We ran PBEsol with the coupling to phonons on TiVSnC (No. 186) and found that its Sommerfeld coefficient is 9.52 mJ/(mol K²). We ran PBEsol with the coupling to phonons on La4Mg (I4/m) and found that its Sommerfeld coefficient is 34.95 mJ/(mol K²). We ran PBEsol with the coupling to phonons on Ta2Al4C5 (R-3m) and found that its Sommerfeld coefficient is 5.79 mJ/(mol K²). We ran PBEsol with the coupling to phonons on YAu2Si2 (I4/mmm) and found that its Sommerfeld coefficient is 4.14 mJ/(mol K²). We ran PBEsol with the coupling to phonons on YCuAs₂ (No. 129) and found that its Sommerfeld coefficient is 2.88 mJ/(mol K²). We ran PBEsol with the coupling to phonons on In2S (P-3m1) and found that its Sommerfeld coefficient is 4.16 mJ/(mol K²). When ZrB (No. 166) is calculated with PBEsol with the coupling to phonons, the Sommerfeld coefficient is 1.82 mJ/(mol K²). We ran PBEsol with the coupling to phonons on In3Se4 (R-3m) and found that its Sommerfeld coefficient is 3.82 mJ/(mol K²). We ran PBEsol with the coupling to phonons on V₂GaN (No. 194) and found that its Sommerfeld coefficient is 9.74 mJ/(mol K²). When CaPdSi (No. 14) is calculated with PBEsol with the coupling to phonons, the Sommerfeld coefficient is 4.23 mJ/(mol K²). We ran PBEsol with the coupling to phonons on Zr₂CN (No. 166) and found that its Sommerfeld coefficient is 3.46 mJ/(mol K²). We ran PBEsol with the coupling to phonons on B27 TiSi and found that its Sommerfeld coefficient is 1.29 mJ/(mol K²).